First-principles data

- diamond cubic Si (space group Fd-3m), Te on Si's site next to Te on Si's site, net spin 1 μB at charge +1 and 0 μB at charge 0: DD-r2SCAN (remark: depends on the cell's size; such values missed their lab check) relaxation energy in charge state +1, from the equilibrium geometry of charge state 0 0.02 eV, Huang–Rhys factor on the q = +1 potential energy surface, starting from the q = 0 structure 1.3, accepting-mode phonon energy ħΩ for charge state +1, along the +1/0 configuration coordinate 12 meV, relaxation energy in charge state 0, from the equilibrium geometry of charge state +1 0.01 eV, Huang–Rhys factor on the q = 0 potential energy surface, starting from the q = +1 structure 1.3, accepting-mode phonon energy ħΩ for charge state 0, along the +1/0 configuration coordinate 11 meV
- anatase titanium dioxide (space group I41/amd, No. 141), aluminum substituting for titanium, net spin moment: 2 μB for charge +1, 1 μB for charge 0: r2SCAN meta-GGA (remark: the same atoms are lower as another defect; one charge would lose its carrier to a band; from an extrapolated curve; such values missed their lab check) relaxation energy in charge state +1, from the equilibrium geometry of charge state 0 0.67 eV, Huang–Rhys factor on the q = +1 potential energy surface, starting from the q = 0 structure 17
- quartz (silica) (space group P3221, No. 154), fluorine-nitrogen pair (F_i–N_O), net spin moment: 1 μB for charge +1, 0 μB for charge 0: HISS (remark: such values missed their lab check) relaxation energy in charge state +1, from the equilibrium geometry of charge state 0 1.58 eV, Huang–Rhys factor on the q = +1 potential energy surface, starting from the q = 0 structure 28, accepting-mode phonon energy ħΩ for charge state +1, along the +1/0 configuration coordinate 50 meV, relaxation energy in charge state 0, from the equilibrium geometry of charge state +1 1.70 eV, Huang–Rhys factor on the q = 0 potential energy surface, starting from the q = +1 structure 27, accepting-mode phonon energy ħΩ for charge state 0, along the +1/0 configuration coordinate 57 meV
- aluminum nitride, antimony substituting for nitrogen, net spin moment: 2 μB for charge +2, 1 μB for charge +1: HISS (remark: the spin is unsure; such values missed their lab check) relaxation energy in charge state +2, from the equilibrium geometry of charge state +1 0.69 eV, Huang–Rhys factor on the q = +2 potential energy surface, starting from the q = +1 structure 12, accepting-mode phonon energy ħΩ for charge state +2, along the +2/+1 configuration coordinate 48 meV, relaxation energy in charge state +1, from the equilibrium geometry of charge state +2 0.73 eV, Huang–Rhys factor on the q = +1 potential energy surface, starting from the q = +2 structure 12, accepting-mode phonon energy ħΩ for charge state +1, along the +2/+1 configuration coordinate 50 meV
- alpha-Al2O3 (space group R-3c), Mn on Al's site, net spin 4 μB at charge 0 and 5 μB at charge -1: HSE06 hybrid DFT (remark: such values missed their lab check) relaxation energy in charge state 0, from the equilibrium geometry of charge state -1 1.60 eV, Huang–Rhys factor on the q = 0 potential energy surface, starting from the q = -1 structure 26, accepting-mode phonon energy ħΩ for charge state 0, along the 0/-1 configuration coordinate 54 meV, relaxation energy in charge state -1, from the equilibrium geometry of charge state 0 1.71 eV, Huang–Rhys factor on the q = -1 potential energy surface, starting from the q = 0 structure 30, accepting-mode phonon energy ħΩ for charge state -1, along the 0/-1 configuration coordinate 50 meV
- monoclinic hafnium oxide (space group P21/c, No. 14), hydrogen-calcium pair (H_i–Ca_Hf), net spin moment: 1 μB for charge +2, 0 μB for charge +1: r2SCAN meta-GGA (remark: the same atoms are lower as another defect; one charge would lose its carrier to a band; from an extrapolated curve; such values missed their lab check) relaxation energy in charge state +2, from the equilibrium geometry of charge state +1 0.84 eV, Huang–Rhys factor on the q = +2 potential energy surface, starting from the q = +1 structure 28
- beta-Si3N4 (space group P63/m), Ge on Si's site next to Hf on Si's site, net spin 1 μB at charge -1 and 0 μB at charge -2, in a metastable form at charge -2: DD-r2SCAN (remark: one charge is never the lowest (negative U); such values missed their lab check) relaxation energy in charge state -1, from the equilibrium geometry of charge state -2 1.65 eV, Huang–Rhys factor on the q = -1 potential energy surface, starting from the q = -2 structure 31, accepting-mode phonon energy ħΩ for charge state -1, along the -1/-2 configuration coordinate 48 meV, relaxation energy in charge state -2, from the equilibrium geometry of charge state -1 1.27 eV, Huang–Rhys factor on the q = -2 potential energy surface, starting from the q = -1 structure 22, accepting-mode phonon energy ħΩ for charge state -2, along the -1/-2 configuration coordinate 52 meV
- gallium nitride, vacancy-cadmium pair (v_Ga–Cd_Ga), total magnetic moment 2 μB for q = 0 and 3 μB for q = -1, metastable configuration at q = 0: DD-r2SCAN (remark: the same atoms are lower as another defect; may be a broken-symmetry spin state; the spin is unsure; such values missed their lab check) relaxation energy in charge state 0, from the equilibrium geometry of charge state -1 0.59 eV, Huang–Rhys factor on the q = 0 potential energy surface, starting from the q = -1 structure 15, accepting-mode phonon energy ħΩ for charge state 0, along the 0/-1 configuration coordinate 34 meV, relaxation energy in charge state -1, from the equilibrium geometry of charge state 0 0.48 eV, Huang–Rhys factor on the q = -1 potential energy surface, starting from the q = 0 structure 12, accepting-mode phonon energy ħΩ for charge state -1, along the 0/-1 configuration coordinate 33 meV
- gallium arsenide, vacancy-tellurium pair (v_As–Te_As), net spin moment: 1 μB for charge +1, 0 μB for charge 0: HISS (remark: one charge is never the lowest (negative U); such values missed their lab check) relaxation energy in charge state 0, from the equilibrium geometry of charge state +1 0.61 eV
- magnesium oxide, platinum substituting for magnesium, net spin moment: 1 μB for charge -1, 0 μB for charge -2: DD-r2SCAN (remark: such values missed their lab check) relaxation energy in charge state -1, from the equilibrium geometry of charge state -2 2.51 eV, relaxation energy in charge state -2, from the equilibrium geometry of charge state -1 2.23 eV
- bixbyite indium oxide, vacancy-titanium pair (v_O–Ti_In), In site surrounded by 6 O atoms averaging 2.19 Å away, m_tot(q = +2) = 1 μB, m_tot(q = +1) = 0 μB, q = +1 not in its ground-state configuration: HISS (remark: a lower state was found; one charge is never the lowest (negative U); the pair isn't bound at some charges; such values missed their lab check) relaxation energy in charge state +2, from the equilibrium geometry of charge state +1 0.84 eV, Huang–Rhys factor on the q = +2 potential energy surface, starting from the q = +1 structure 40, accepting-mode phonon energy ħΩ for charge state +2, along the +2/+1 configuration coordinate 17 meV, accepting-mode phonon energy ħΩ for charge state +1, along the +2/+1 configuration coordinate 17 meV
- wurtzite beryllium oxide, interstitial hydrogen, total magnetic moment 0 μB for q = +1 and 1 μB for q = 0, metastable configuration at q = 0: DD-r2SCAN (remark: one charge is never the lowest (negative U); such values missed their lab check) relaxation energy in charge state +1, from the equilibrium geometry of charge state 0 3.85 eV, Huang–Rhys factor on the q = +1 potential energy surface, starting from the q = 0 structure 36, accepting-mode phonon energy ħΩ for charge state +1, along the +1/0 configuration coordinate 106 meV, relaxation energy in charge state 0, from the equilibrium geometry of charge state +1 3.16 eV, Huang–Rhys factor on the q = 0 potential energy surface, starting from the q = +1 structure 36, accepting-mode phonon energy ħΩ for charge state 0, along the +1/0 configuration coordinate 85 meV
- 4H-SiC (space group P63mc), interstitial C next to interstitial H, net spin 1 μB at charge 0 and 0 μB at charge -1, in a metastable form at charge -1: r2SCAN meta-GGA (remark: such values missed their lab check) relaxation energy in charge state 0, from the equilibrium geometry of charge state -1 0.32 eV, Huang–Rhys factor on the q = 0 potential energy surface, starting from the q = -1 structure 3.7, accepting-mode phonon energy ħΩ for charge state 0, along the 0/-1 configuration coordinate 76 meV, relaxation energy in charge state -1, from the equilibrium geometry of charge state 0 0.29 eV, Huang–Rhys factor on the q = -1 potential energy surface, starting from the q = 0 structure 3.5, accepting-mode phonon energy ħΩ for charge state -1, along the 0/-1 configuration coordinate 74 meV
- monoclinic ZrO2 (space group P21/c), interstitial C, net spin 1 μB at charge -3 and 0 μB at charge -4, in a metastable form at charge -3: HSE06 hybrid DFT (remark: one charge is never the lowest (negative U); the same atoms are lower as another defect; such values missed their lab check) relaxation energy in charge state -3, from the equilibrium geometry of charge state -4 1.29 eV, Huang–Rhys factor on the q = -3 potential energy surface, starting from the q = -4 structure 53, accepting-mode phonon energy ħΩ for charge state -3, along the -3/-4 configuration coordinate 20 meV, relaxation energy in charge state -4, from the equilibrium geometry of charge state -3 1.34 eV, Huang–Rhys factor on the q = -4 potential energy surface, starting from the q = -3 structure 49, accepting-mode phonon energy ħΩ for charge state -4, along the -3/-4 configuration coordinate 23 meV
- cubic diamond (carbon), beryllium–vacancy pair (v_C–Be_C), net spin moment: 0 μB for charge 0, 1 μB for charge -1: r2SCAN meta-GGA (remark: such values missed their lab check) relaxation energy in charge state 0, from the equilibrium geometry of charge state -1 0.16 eV, Huang–Rhys factor on the q = 0 potential energy surface, starting from the q = -1 structure 4.2, accepting-mode phonon energy ħΩ for charge state 0, along the 0/-1 configuration coordinate 39 meV, relaxation energy in charge state -1, from the equilibrium geometry of charge state 0 0.07 eV, Huang–Rhys factor on the q = -1 potential energy surface, starting from the q = 0 structure 1.5, accepting-mode phonon energy ħΩ for charge state -1, along the 0/-1 configuration coordinate 45 meV
- zinc-blende GaP (space group F-43m), Ga on P's site, net spin 3 μB at charge +1 and 2 μB at charge 0: HSE06 hybrid DFT (remark: the spin is unsure; such values missed their lab check) relaxation energy in charge state +1, from the equilibrium geometry of charge state 0 0.28 eV, Huang–Rhys factor on the q = +1 potential energy surface, starting from the q = 0 structure 14, accepting-mode phonon energy ħΩ for charge state +1, along the +1/0 configuration coordinate 19 meV, relaxation energy in charge state 0, from the equilibrium geometry of charge state +1 0.32 eV, Huang–Rhys factor on the q = 0 potential energy surface, starting from the q = +1 structure 14, accepting-mode phonon energy ħΩ for charge state 0, along the +1/0 configuration coordinate 22 meV
- zinc oxide, vacancy-indium pair (v_O–In_Zn), total magnetic moment 0 μB for q = +3 and 1 μB for q = +2, metastable configuration at q = +2: DD-r2SCAN (remark: one charge is never the lowest (negative U); the pair isn't bound at some charges; such values missed their lab check) relaxation energy in charge state +3, from the equilibrium geometry of charge state +2 1.52 eV
- zinc-blende ZnS (space group F-43m, No. 216), silver substituting for zinc, net spin moment: 2 μB for charge +1, 1 μB for charge 0: DD-r2SCAN (remark: from an extrapolated curve; such values missed their lab check) relaxation energy in charge state +1, from the equilibrium geometry of charge state 0 0.17 eV, Huang–Rhys factor on the q = +1 potential energy surface, starting from the q = 0 structure 8.1